Computed values

At the WC level, antiperovskite AlTi3C (remark: without LO-TO splitting) shows an ω_max(Γ) of 714 cm^-1.
According to rVV10, hexagonal boron triiodide (P63/m) (at 8 GPa) (remark: without LO-TO splitting) has an ω_max(Γ) of 692 cm^-1.
According to SevenNet-l3i5 (machine-learned potential), tetragonal Ti2SiC (P4/mmm) (uniaxial ε_[100] = +1%, ε_⊥ = 0) (remark: without LO-TO splitting) has an ω_max(Γ) of 524 cm^-1.
At the HSE06+D3(BJ) level, monoclinic NbOClBr2 (C2) (-2.4% [100] uniaxial strain) (remark: without LO-TO splitting) shows an ω_max(Γ) of 703 cm^-1.
According to HSE06, orthorhombic IrY2Si (Amm2) (-1% [001] uniaxial strain) (remark: without LO-TO splitting) has an ω_max(Γ) of 337 cm^-1.
At the r²SCAN level, orthorhombic Mo3Nb2Hf (Cmmm) (at the lattice parameters of TiNb2Mo3) (remark: without LO-TO splitting) shows an ω_max(Γ) of 249 cm^-1.
At the PBEsol level, tetragonal Ca2KRbAs2 (P4mm) (remark: without LO-TO splitting) shows an ω_max(Γ) of 224 cm^-1.
At the HISS level, orthorhombic Cu5Pd (Cmmm) (remark: without LO-TO splitting) shows an ω_max(Γ) of 233 cm^-1.